Simulation summary

1. silanol-terminated SiO2 (α-cristobalite, (101) face) with 4.9 single ≡Si–OH sites per nm², C atom (in C4H13N2Zr; bonded to 3 H and N; C-N 1.45 Å; one of 3 alike) of the adsorbed product of the step O-Zr(NMe2)3* → O-ZrH(NMe2)2* + MeN=CH2 (earlier: Zr(NMe2)4 binds at O-H and loses NMe2 as HNMe2), surface coverage 0.61 nm⁻²: HSE06 ΔSCF on r2SCAN+rVV10 geometries (remark: its lab check passed, but had no case like this; the product may have lower forms) C 1s BE (vs. E_vac of the adsorbate-free surface, one-point calibration to experiment) 290.88 eV
2. bare Ru(0001), C atom (in C5H5; bonded to H and 2 C, and to 2 Ru of the surface) of the adsorbed product of the step RuCp2 → Ru(C5H5)* + C5H5*, coverage 0.99 per nm²: PBEsol ΔSCF on r2SCAN+rVV10 geometries (remark: its lab check passed, but had no case like this; the product may have lower forms) EB(C 1s) (EF = 0, calibrated to one experimental line) 284.59 eV
3. bare AlN(10-10), C atom (in C5H7O2; bonded to 3 H and C; C-C 1.49 Å) of reacted acetylacetone (enol) (split into C5H7O2 (on Al and N) and H (on N)), coverage 1.08 per nm²: PBEsol ΔSCF on r2SCAN+rVV10 geometries (remark: its lab check passed, but had no case like this; other products may be lower) C 1s BE (vs. E_vac of the adsorbate-free surface, one-point calibration to experiment) 289.54 eV
4. gaseous tris(diethylamido)gallium (Ga(NEt2)3), C atom (bonded to 2 H, N and C; one of 6 alike), isolated molecule: RPBE ΔSCF on r2SCAN+rVV10 geometries (remark: its lab check passed, but lacked some of these elements) C 1s core-electron binding energy (CEBE) relative to vacuum after calibration to a single measured line 290.78 eV, shift in C 1s core ionisation energy relative to carbon attached to 4 H in CH4 gas -0.06 eV
5. (0001)-oriented α-Al2O3 with its surface hydroxylated to 15.3 bridging OH per nm², C atom (in C12H27HfO3; bonded to O and 3 C; one of 3 alike) of the adsorbed product of the step O-H* + Hf(OtBu)4 → O-Hf(OtBu)3* + tBuOH, surface coverage 0.73 nm⁻²: PBEsol ΔSCF on r2SCAN+rVV10 geometries (remark: its lab check passed, but had no case like this; the product may have lower forms) C 1s BE (vs. E_vac of the adsorbate-free surface, one-point calibration to experiment) 290.60 eV
6. bare Mo(110), C atom (in C4H10Ga; bonded to 2 H, C and Ga) of reacted GaEt3 (split into C4H10Ga (on Mo) and C2H5 (on Mo)), coverage 0.89 per nm²: r2SCAN ΔSCF on r2SCAN+rVV10 geometries (remark: its lab check passed, but had no case like this; other products may be lower) EB(C 1s) (EF = 0, calibrated to one experimental line) 283.70 eV
7. NH2- and NH-covered beta-phase Si3N4(0001) (6.0 and 6.0 per nm², respectively), C atom (in C2H4O; bonded to 3 H and C) of reacted MeCHO (turned into C2H6NO (with NH2 from the slab, on Si)), surface coverage 0.67 nm⁻²: PBEsol ΔSCF on r2SCAN+rVV10 geometries (remark: its lab check passed, but had no case like this; other products may be lower) C 1s BE (vs. E_vac of the adsorbate-free surface, one-point calibration to experiment) 289.06 eV
8. bare, unpassivated (110) NiAl, C atom (bonded to H, C and S, and to Al of the surface; one of 2 alike) of intact adsorbed thiophene, surface coverage 1.08 nm⁻²: RPBE ΔSCF on r2SCAN+rVV10 geometries (remark: its lab check passed, but had no case like this) EB(C 1s) (EF = 0, calibrated to one experimental line) 283.92 eV
9. a-HfO2 (6.7 OH/nm²), C atom (bonded to 3 H and C; one of 3 alike) of intact adsorbed tBuCOOH, surface coverage 0.84 nm⁻²: r2SCAN ΔSCF on r2SCAN+rVV10 geometries (remark: its lab check passed, but had no case like this; one small patch, and a learned potential made the glass; at best metastable, as a reacted form is lower) C 1s BE (vs. E_vac of the adsorbate-free surface, one-point calibration to experiment) 289.64 eV
10. gaseous tetramethoxygermane (Ge(OMe)4), C atom (bonded to 3 H and O; one of 4 alike), isolated molecular species: PBEsol ΔSCF on r2SCAN+rVV10 geometries C 1s core-electron binding energy (CEBE) relative to vacuum after calibration to a single measured line 292.12 eV, shift in C 1s core ionisation energy relative to carbon attached to 4 H in CH4 gas 1.28 eV
11. Ge(100)-p(2×2) (clean, buckled dimers), C atom (bonded to 3 H and C; one of 2 alike) of intact adsorbed acetylacetone (enol), surface coverage 0.78 nm⁻²: HSE06 ΔSCF on r2SCAN+rVV10 geometries C 1s BE (vs. E_vac of the adsorbate-free surface, one-point calibration to experiment) 289.46 eV
12. gaseous tris(tert-butoxy)(hydroxy)silane (Si(OH)(OtBu)3), C atom (bonded to O and 3 C; one of 3 alike), isolated molecular species: HSE06 ΔSCF on r2SCAN+rVV10 geometries C 1s core-electron binding energy (CEBE) relative to vacuum after calibration to a single measured line 292.10 eV, shift in C 1s core ionisation energy relative to carbon attached to 4 H in CH4 gas 1.26 eV